Compound, Symmetry, Case, Theory, Electron work function [eV]
Ir5Rh4, Immm, "(001) surface, 22.8 Å film", GGA-PBEsol, 5.54
(10-10)-oriented N2ScZr surface, R-3m, 9.2 Å film, HISS, 4.09
(100)-oriented IrRu3 surface, Pmmn, 4.3 Å film, WC, 5.15
(100)-oriented SbSr2 surface, I4/mmm, 12.4 Å film, HSE03, 2.59